crystal & theory & log10 of the forward rate constant in s⁻¹ (200 °C, per site at unit coverages) & log10 of the forward rate constant in s⁻¹ (300 °C, per site at unit coverages) & log10 of the forward rate constant in s⁻¹ (400 °C, per site at unit coverages) & log10 of the backward rate constant in s⁻¹ (300 °C, per site at unit coverages) \\
\hline
elementary step cyclo[CCHCHCHCHCH]* + O* -> cyclo[CCCHCHCHCH]* + OH* on the Ru(10$\bar{1}$1) surface & harmonic transition-state theory on RPBE//rev-vdW-DF2 & -2.2 & 0.5 & 2.5 & 3.7 \\